Q: What does r2SCAN give for PtAl2 (Fm-3m) (fluorite-type structure, in compression along [111], other stresses relaxed)?
A: The Young's modulus E in the linear elastic regime is 135 GPa.